Calculated properties

Task: estimate the r2SCAN meta-GGA result for C substituting for Mg (C_Mg) in MgZn3Se4 (space group P-43m, no. 215) (alloy with ordered site occupancies).
Answer: distance from the C atom to its nearest neighbour, Se (charge +2) 2.05 Å, displacement of the C atom from the lattice site (charge +2) 0.04 Å, distance from the C atom to its nearest neighbour, Se (charge +1) 1.97 Å, displacement of the C atom from the lattice site (charge +1) 0.53 Å, distance from the C atom to its nearest neighbour, Se (charge 0) 1.73 Å and displacement of the C atom from the lattice site (charge 0) 2.65 Å